Calculated properties

rSCAN predicts that a chromium substitutional on germanium (Cr_Ge) in ZnGeO3 ilmenite (site fraction 1/8) has a computed largest gap near E_F of 2.292 eV and a computed E_gap (HOMO-LUMO) of 0.000 eV.